Calculated properties

substitutional C on an O site with added F near the amorphous Al2O3/amorphous InGaZnO4 interface, within non-crystalline InGaZnO4, 1.2 Å from interface no. 1 by TASK (remark: one site in one model; a metastable level in HSE06; the glass itself may hold the carrier; includes a wider rearrangement of the stack; its depth differs with its charge; the same calculation in HSE06 missed its lab check) => 0/-1 CTL referenced to the VBM of amorphous InGaZnO4 2.39 eV
N on O's site with added H near the interface of amorphous SiO2 on amorphous InGaZnO4 (model 2), within non-crystalline InGaZnO4, 6.4 Å from interface no. 1 by TASK (remark: one site in one model; the glass itself may hold the carrier; includes a wider rearrangement of the stack; an unsure charge correction; its depth differs with its charge; the same calculation in HSE06 missed its lab check) => +5/0 CTL referenced to the VBM of amorphous InGaZnO4 0.65 eV
S-decorated O vacancy near the interface of amorphous HfO2 on amorphous InGaZnO4, within non-crystalline HfO2, 0.0 Å from interface no. 1 by TASK (remark: one site in one model; the defect moves or rebonds away from this site; includes a wider rearrangement of the stack; the same calculation in HSE06 missed its lab check) => +6/0 CTL referenced to the VBM of amorphous InGaZnO4 1.46 eV